DFT results

Crystal; Symmetry; System; Functional; Result
Mo1 Ta1 W6; P4/mmm, #123; -; PBEsol; "average DOS within approximately ±0.2 eV of the Fermi level 0.380 states/eV per atom; Hill-averaged shear modulus G_H 145.0 GPa; Young's modulus E in the Hill approximation 375.6 GPa; C11 488.4 GPa; C12 236.2 GPa; C13 194.3 GPa"
delafossite CuAlO2; R-3m; -; PBEsol; calculated band-gap energy 1.93 eV
Hf2 S4 Se2 Ti1; Cm, #8; +1% equibiaxial strain in (001); HSE06+D3; "a-axis lattice constant 18.79 Å; cell length b 3.624 Å; lattice parameter c 6.070 Å; density ρ 5.551 g cm⁻³; mean NN distance 2.502 Å; shortest Ti–neighbor distance in the first coordination shell 2.437 Å"
rhombohedral S; R-3; -; evGW@r2SCAN; "calculated minimum direct energy gap 4.790 eV; optical transition energy (median) 8.998 eV"
C2 In2 Ti1 Zr3; P3m1, #156; -; PBEsol; "C33 237.0 GPa; C44 81.95 GPa; ν_VRH 0.214; longitudinal sound velocity v_l (polycrystalline) 6.009 km s⁻¹; S-wave velocity of the polycrystalline material 3.625 km s⁻¹; θ_D from the mean sound velocity 462.9 K"
Ca4 O10 Ti3; I4/mmm, #139; -; PBEsol; average volume per atom 11.7 A^3/atom
Hg1 Pb1 S2; I-42d, #122; -; r2SCAN; "density ρ 7.252 g cm⁻³; mean NN distance 2.650 Å; a-axis lattice constant 7.043 Å; lattice parameter c 8.713 Å; mean distance d_avg of the 4 nearest atoms from the Hg site 2.577 Å"
Al1 As1 Ga3 P2 Sb1; P1, #1; P = 2 GPa; ωB97X; calculated band-gap energy 5.32 eV